{"formula": "Ca2Rh2Sb", "sg": "C2/c", "case": "(100) surface, 19.2 Å film", "xc": "HSE06", "near-Fermi-level density of states (DOS, window half-width ≈ 0.2 eV) [states/eV per atom]": 0.242}
{"formula": "Tl2HgBr4", "sg": "C2/m", "xc": "PBEsol", "bulk modulus K [GPa]": 14}
{"formula": "tetragonal Co3Pt5", "sg": "P4/mmm", "case": "Pd_{Pt} defect (site 3 of 3), 10% Pd", "xc": "PBEsol", "near-Fermi-level density of states (DOS, window half-width ≈ 0.4 eV) [states/eV per atom]": 1.078, "spin polarization P close to the Fermi level [%]": -46.02, "net spin magnetization integrated over the cell [μB]": 15.02, "maximum site-projected spin moment [μB]": 1.998}
{"formula": "rock salt CdO", "xc": "MS-PBEl", "remark": "doubtful: the average over energy may be far from the value at the Fermi level itself, and can even change the other way", "near-Fermi-level density of states (DOS, window half-width ≈ 0.4 eV) [states/eV per atom]": 0.271}